DFT results

Within r2SCAN on HSE06 geometries, the vacancy–tin complex (Va$_\text{Ga}$–Sn$_\text{Ga}$) in wurtzite gallium mononitride [P6$_3$mc, No. 186] (charge +1, spin 3/2, about Cs symmetry, nucleus: Ga with 4 N at 1.93 to 1.94 Å, 1.94 Å from the atom with the most spin, mean of 2 alike) (remark: the ground state is unsure; the isotropic part lacks core polarization; in a test radical the isotropic part was over 25% off the all-electron value) is found to have an isotropic hf interaction constant a of ⁶⁹Ga of -35.0 MHz and a dipolar hyperfine coupling T(⁶⁹Ga) (A∥ = A$_{iso}$ + 2T) of 1.20 MHz.